Calculated properties

CaPd4Au8 (I4/mmm) by DFT-r2SCAN -> bandgap calculated with spin–orbit coupling (SOC) 0.00 eV
ordered Mg0.2Zn0.8Pt3 (P4/mmm) by DFT-r2SCAN -> N(E_F) with SOC 0.96 per eV per atom, E_coh (SOC) 4.63 eV/atom
ZrOsP (Pnma) by DFT-r2SCAN -> bulk elastic modulus 241 GPa
In2Bi (I4/mmm) by r2SCAN+rVV10 -> occupied Bi 6p band centre relative to E_F -2.90 eV
Ba2ScTaS6 (P21/c) by DFT-r2SCAN -> electron DOS effective mass 1.3 mₑ, effective density of states in the conduction band at room temperature 3.5e+19 per cm³, energy distance from the lowest conduction band to the next 0.00 eV, m_h 1.7 mₑ, hole DOS mass m_dh 4.5 mₑ, VB effective density of states at room temperature 2.4e+20 per cm³
SrCa2Au (Cmcm) by DFT-r2SCAN -> volume dependence of the magnetic moment, ∂ln m/∂ln V -2.34, B 22.3 GPa
FePd2Pt3 (Cmmm) by DFT-r2SCAN -> DOS(E_F) 0.65 per eV per atom
Na2NiVF7 (Imma) by r2SCAN+U -> V_zz at the Ni nucleus -2.81 ×10²¹ V/m², (V_xx − V_yy)/V_zz at the Ni site 0.01, Ni NQCC (absolute value) 11.0 MHz, Ni NQR frequency ν_NQR (highest line) 5.51 MHz, V_zz at the V nucleus 8.23 ×10²¹ V/m², (V_xx − V_yy)/V_zz at the V site 0.71
Eu3Ni13B2 (P6/mmm) by DFT-r2SCAN -> elastic constant C11 224 GPa, elastic constant C12 93.7 GPa, elastic constant C13 102 GPa, elastic constant C33 281 GPa, elastic constant C44 71.4 GPa
Mg2RuH6 (Fm-3m) by GW (G₀W₀@r2SCAN) -> calculated smallest direct band-gap energy E_g,dir 4.75 eV, VBM quasiparticle weight Z 0.76, quasiparticle renormalization factor Z at the CBM 0.80, bandgap calculated with spin–orbit coupling (SOC) 4.69 eV, calculated lowest direct energy gap with spin–orbit effects 4.69 eV
Sc2InS (R3m) by DFT-r2SCAN (remark: metallic, and in good metals electrons carry most of the heat) -> κ_e (Wiedemann–Franz, 300 K) 22 W/(m K), Pugh ratio (K/G) 1.66, longitudinal sound velocity 5.53 km/s, S-wave velocity V_S 3.20 km/s, average acoustic velocity 3.55 km/s, Debye temp. 383 K, minimum phonon thermal conductivity 0.87 W/(m K)
Ba2ThPuO6 (I4/m) by DFT-r2SCAN -> unsigned on-site spin magnetic moment (Pu, w/ SOC) 3.46 Bohr magnetons